DFT results

Calculations on the (0001) surface of Pd2SnSe3 (space group P-3m1) (15.0 Å film) with HISS (remark: doubtful: it includes the strain energy of another functional's geometry) yield a surface energy of 0.26 J/m².
Calculations on the (112̄0) surface of trigonal Zn₂InSb₂ (zinc indium antimonide) (space group P3̄m1) (thickness t = 8.6 Å) with r²SCAN+SOC yield a calculated band gap of 0.00 eV.
Calculations on a neutral vacant Sc site (site 1 of 3) in tetragonal Y₃Sc₄InN₈ (yttrium scandium indium nitride) (space group P4̄m2) (32 atoms/cell) with DFT (PBEsol) (remark: doubtful: the moment doesn't fit the electron count, so bands are partly filled on this k-mesh) yield a calculated widest gap near the Fermi level of 0.686 eV and a calculated gap between filled and empty levels of 0.000 eV.
With SevenNet-l3i5 (machine-learned potential), we obtain for a neutral vacant Ti site (site 1 of 3) in monoclinic Ti₃GeO₈ (space group P2) (relative to the pure elements, supercell of 24 atoms) a defect formation energy of 14.43 eV.
Calculations on a neutral vacant As site (site 4 of 7) in monoclinic Ga₈As₇Sb (space group Pm) (32 atoms/cell) with DFT (r2SCAN) yield a mean outward shift of the defect site's first shell of neighbours of -0.239 Å and a largest shift of a host atom of 0.765 Å.
Calculations on VPtSSe3 (space group Cm) with r²SCAN+D3(BJ) yield a volume of 20.4 Å³ per atom.
With r²SCANh, we obtain for Sn2O3 (space group R-3) a calculated band gap of 3.21 eV.
With hybrid DFT (HSE06), we obtain for monoclinic HfTi₇Zn₄N₄ (hafnium titanium zinc nitride) (space group C2/m) (two dopants in close proximity) (remark: doubtful: it includes the strain energy of another functional's geometry) an interaction energy of the pair (negative for attraction) of -0.053 eV.
With DFT (PBEsol), we obtain for monoclinic Li₃PSSe₃ (space group Cm) a mean electron mass of 1.19 electron masses.
With DFT (LDA), we obtain for a neutral Cu interstitial in paraelectric SbSI (space group Pnma) (24-atom cell, from the pure elements) (remark: doubtful: it includes the strain energy of another functional's geometry) a defect formation energy of 0.86 eV.
With DFT (r2SCAN), we obtain for orthorhombic K₄Ag₂Au₂Se₃S (space group Imm2) an elastic Debye temperature of 199.5 K.
With DFT (PBEsol), we obtain for hexagonal Ca-Mg-Zn compound Ca₂Mg₃Zn (space group P6₃/mmc) a density of states within about 0.4 eV of the Fermi level of 0.593 states/eV per atom.
Calculations on the (110) surface of Zr3Se4 (space group C2/m) (10.4 Å film) with r²SCAN+SOC (remark: doubtful: it includes the strain energy of another functional's geometry) yield a surface energy of 0.78 J/m².
With r²SCAN+rVV10, we obtain for the (010) surface of orthorhombic La₅Sn₂Ge (lanthanum tin germanide) (space group Pbam) (thickness t = 19.0 Å) a density of states within about 0.2 eV of the Fermi level of 0.984 states/eV per atom.
With hybrid DFT (HSE06), we obtain for tetragonal La-Sn-Bi compound La₆SnBi (space group P4/mmm) a density of states within about 0.4 eV of the Fermi level of 1.036 states/eV per atom.
Calculations on a neutral vacant Sn site in monoclinic Ag-Au-Sn compound AgAu₃Sn (space group C2/c) (30 atoms/cell) with DFT (r2SCAN) (remark: doubtful: this method may have relaxed the cell to another structure than the given one) yield a density of states within about 0.4 eV of the Fermi level of 0.296 states/eV per atom.
With HSE12s, we obtain for trigonal Mo-Pd-Au compound MoPd₂Au₂ (space group P3̄m1) a calculated band gap of 0.00 eV.
Calculations on tetragonal Co-Pd-Al compound Co₂PdAl₃ (space group P4/mmm) with DFT (PBEsol) yield a density of states within about 0.2 eV of the Fermi level of 0.371 states/eV per atom, a shear modulus (Hill average) of 96.26 GPa, a Young's modulus (Hill average) of 246.0 GPa, an elastic constant C11 of 326.6 GPa, an elastic constant C12 of 85.76 GPa and an elastic constant C13 of 150.5 GPa.
With HSEsol, we obtain for hexagonal La-Au compound LaAu₃ (space group P6₃/mmc) a volume of 21.8 Å³ per atom.
With DFT (PBEsol), we obtain for a neutral Sn-on-Ag antisite in AgSn5 (space group Fmmm) (24-atom cell, Sn-rich) a defect formation energy of 0.46 eV.
Calculations on the (110) surface of cubic SnPtGe (tin platinum germanide) (space group F4̄3m) (thickness t = 11.0 Å) with DFT (r2SCAN) yield a calculated band gap of 0.00 eV.
Calculations on a neutral vacant B site in tetragonal BaIr₂B₂ (barium iridium boride) (space group I4/mmm) (25 atoms/cell) with TM yield a density of states within about 0.4 eV of the Fermi level of 0.397 states/eV per atom.
With MACE-MPA-0 (machine-learned potential), we obtain for orthorhombic Sr-Ca-Mg-Zn compound SrCa₃MgZn₃ (space group Fmmm) a shear modulus (Hill average) of 16.97 GPa, a Young's modulus (Hill average) of 41.70 GPa, a highest zone-centre vibration of the computed cell of 194.6 cm⁻¹, an energy of mixing from Sr4MgZn3 and Ca4MgZn3 in the I4/mmm structure of 9.378 meV/atom, a Poisson's ratio (Hill average) of 0.229 and a longitudinal speed of sound in a polycrystal of 3.885 km/s.
With rev-vdW-DF2, we obtain for the neutral H interstitial in monoclinic aluminum orthoniobate (space group C2/c) (24 atoms/cell) a net spin moment of the cell of 1 μB and a largest spin moment on one atom of 0.571 μB.
With MS-B86bl, we obtain for hexagonal Ti₂PSb (space group P6₃/mmc) a density of states within about 0.4 eV of the Fermi level of 0.439 states/eV per atom.
With DFT (r2SCAN), we obtain for As substituting for O (6-fold site) in T′-La2CuO4 (space group I4/mmm) (1 in 20) a lattice constant a of 4.069 Å, a lattice constant c of 12.89 Å, a mean distance from the doped site to its 2 nearest neighbours of 2.193 Å and a change in volume per atom of 6.075 %.
With DFT (r2SCAN), we obtain for a neutral vacant Ti site (next to 6 Se) in trigonal Hf₃Ti₂Se₉Te (space group P3m1) (relative to the pure elements, supercell of 45 atoms) (remark: doubtful: it includes the strain energy of another functional's geometry) a defect formation energy of 5.07 eV.
Calculations on a neutral vacant Au site in tetragonal Y-Au-Ga compound YAuGa₆ (space group P4/mmm) (relative to the pure elements, supercell of 32 atoms) with TM (remark: doubtful: it includes the strain energy of another functional's geometry) yield a defect formation energy of 0.79 eV.
With DFT (r2SCAN), we obtain for a neutral vacant Zn site (site 2 of 4) in trigonal Mg-Zn-Sn compound Mg₃Zn₈Sn (space group P3m1) (36 atoms/cell) a density of states within about 0.4 eV of the Fermi level of 0.283 states/eV per atom.
With SCAN, we obtain for a tetragonal In₂GeS(110) slab (space group I4̄2d) (thickness t = 8.5 Å) (remark: doubtful: it includes the strain energy of another functional's geometry) a surface energy of 0.50 J/m².
Calculations on a MnP-type nickel monogermanide(110) slab (thickness t = 7.2 Å) with DFT (PBEsol) yield a mean distance to the nearest neighbour of 2.286 Å, a distance between the film's outermost nuclei of 6.432 Å and a shortest distance between two atoms of 2.245 Å.
With DFT (r2SCAN), we obtain for a neutral Ag-on-Au antisite in tetragonal Au-Ag-Al compound Au₂AgAl (space group P4/mmm) (32 atoms/cell) a mean outward shift of the defect site's first shell of neighbours of -0.007 Å and a largest shift of a host atom of 0.071 Å.